Simulation summary

- Cu3TaSe3S (R3m), +1.5% (11-20) biaxial strain: GLLB-SC calculated smallest direct gap 3.153 eV
- Hf2SnPtS8 (P2/m), -1.6% uniaxial deformation along [100]: HSE06@PBE calculated smallest direct gap 1.592 eV
- HfSiO4 (F-43m), -1% (001) biaxial strain: GW (G0W0 from LDA) calculated smallest direct gap 7.306 eV
- CsAgO (I4/mmm): HSE06@PBE calculated smallest direct gap 2.944 eV
- α-Pb3SO6: GGA-PBEsol calculated smallest direct gap 2.848 eV
- CdSiSe3 (Cm), at 1.5 GPa: HSE06@PBE calculated smallest direct gap 1.144 eV
- SnO2 (P3221): GGA-PBEsol calculated smallest direct gap 1.820 eV [observed: SnO2 (tetragonal, P42/mnm): band gap 3.54 eV (300 K)]
- CsBa2Br5 (I4/mcm): HSE06@PBE calculated smallest direct gap 5.603 eV
- YScInN3 (I4mm), +1% biaxial strain in the (100) plane: rev-vdW-DF2 calculated smallest direct gap 0.634 eV
- LiZnPO4 (I-4): HSE06@PBE calculated smallest direct gap 7.098 eV
- Al3As2Sb (P3m1), +4.5% [11-20]/[1-100] shear strain: GW (G0W0 from LDA) calculated smallest direct gap 0.910 eV
- YPb2TaO6 (P4/mmm), pressure: 8 GPa: GGA-PBE calculated smallest direct gap 1.517 eV
- In2Al2As3P (Pm): HSE06@PBE calculated smallest direct gap 1.469 eV
- Ba2AlTaO6 (P4/mmm): PBE0 calculated smallest direct gap 3.400 eV
- AgCuBr2 (R-3m): HSE06+D3(BJ) calculated smallest direct gap 1.803 eV
- BaSrZr2O6 (P4/mmm): revPBE calculated smallest direct gap 3.588 eV